1. a single Ru adatom at an A step (with a square microfacet), with W in every third site of its edge, of Ru(0001): DFT (PBEsol) (remark: the same calculation in r2SCAN+rVV10 missed its lab check on barriers; the added element's arrangement is assumed) diffusion barrier for hops on the terrace above the step 0.720 eV, Ed for hopping along the lower side of the step edge 1.365 eV, step-descent barrier by hopping, from the upper step edge 1.047 eV, Ehrlich–Schwöbel barrier via hopping (saddle-point energy at the step minus that on the terrace) 0.138 eV, push-out barrier for step descent, from the upper edge 0.675 eV, EES (exchange), descent saddle relative to terrace saddle -0.234 eV
2. aqueous oxidation of the Si-Si bond of SiF3-SiH2PH2 (a cluster model of phosphorus-doped silicon) by HO2⁻, 3 further explicit waters, etchant at 1 mol/L, multistep oxidation: DLPNO-CCSD(T)/CBS//B3LYP-D4 plus ωB97M-V/SMD solvation (remark: this method missed its lab check) relative Gibbs energy of the pre-reactive complex (25 °C, separated reactants as zero) 19.9 kJ/mol, ΔG(INT) vs. separated reactants (adduct, 25 °C) -54.2 kJ/mol, Gibbs energy of the second transition state relative to the separated reactants (2 Si-O bonds form, Si-Si breaks, O-O breaks and H transfer, 25 °C) -31.7 kJ/mol, G_rel of the product complex (25 °C, reference: infinitely separated reactants) -615.8 kJ/mol
3. α-cristobalite SiO2(101) with 4.9 single silanols per nm², reaction O-Mn(iPr-amd)* + NH3 → O-Mn(NH2)* + HiPr-amd (co-reactant's ligand exchange; following O-H* + Mn(iPr-amd)2 → O-Mn(iPr-amd)* + HiPr-amd; the grafted Mn is bonded to one O and one OH of the surface; iPr-amd = N,N'-diisopropylacetamidinato), 1.63 nm² cell: r²SCAN+rVV10 change in activation energy on including ZPE, with the adsorbed state as the initial state -0.13 eV, ZPE correction to the transition state energy, referenced to the separated reactants -0.02 eV, change in zero-point energy on adsorption, before reaction 0.11 eV
4. monoclinic ZrO2 (P21/c), interstitial O, net spin 0 μB at charge 0 and 1 μB at charge -1: DD-r²SCAN (remark: a lower electronic state was found; one charge is never the lowest (negative U); such values missed their lab check) ΔE_rel at q = 0, initial geometry q = -1 3.02 eV